r2SCAN+rVV10 run on RuSbS [No. 61] finished: volume = 18.1 Å³/atom
r2SCAN+rVV10 run on InHF2 [No. 62] finished: volume = 14.4 Å³/atom
r²SCAN run on CoRuP2 [No. 26] finished: volume = 12.5 Å³/atom
optB86b-vdW run on Sn2Ge2Te2SeS [Pmc21] finished: volume = 26.9 Å³/atom
r²SCAN run on Ba2Sr2NiFeMo2O12 [No. 47] finished: volume = 12.7 Å³/atom
HSE06 run on Sr8LaTa6O24 [No. 1] finished: volume = 15.3 Å³/atom
r2SCAN+rVV10 run on ordered CuGa0.75Al0.25Te2 [No. 81] finished: volume = 26.9 Å³/atom
r²SCAN run on SrIrO3 [No. 65] finished: volume = 12.3 Å³/atom
r²SCAN run on Li3Cu2Al5S10 [No. 122] finished: volume = 19.0 Å³/atom
r²SCAN run on Pt3PbSn5 [Cmce] finished: volume = 23.0 Å³/atom
r²SCAN run on Mg2WO5 [No. 63] finished: volume = 12.0 Å³/atom
r2SCAN+U+rVV10 run on WSiO5 [No. 85] finished: volume = 11.6 Å³/atom
r²SCAN run on BaLaNd2Au3 [No. 63] finished: volume = 31.8 Å³/atom
r²SCAN run on TlIr2O4 [No. 59], non-spin-polarized finished: volume = 15.6 Å³/atom
r²SCAN run on Ca3Bi2Al2O3 [No. 155] finished: volume = 22.1 Å³/atom
r²SCAN run on MnU4N8 [No. 2] finished: volume = 13.7 Å³/atom
r²SCAN run on Rh2CuGa4 [No. 160] finished: volume = 14.7 Å³/atom
optB86b-vdW run on AlSiS3 [No. 12] finished: volume = 19.3 Å³/atom
r²SCAN run on Zr2NbSi2 [C2/m] finished: volume = 18.3 Å³/atom
r2SCANh run on CsScTeSe [P-3m1] finished: volume = 32.4 Å³/atom
r²SCAN run on Cs3K2Ti8O18 [No. 6] finished: volume = 15.4 Å³/atom
HSE06 run on trirutile-type NiSb2O6 finished: volume = 11.1 Å³/atom
r²SCAN run on NiIr4 [No. 87] finished: volume = 13.6 Å³/atom
r²SCAN run on Hf2Al4Si2C7 [No. 166] finished: volume = 11.4 Å³/atom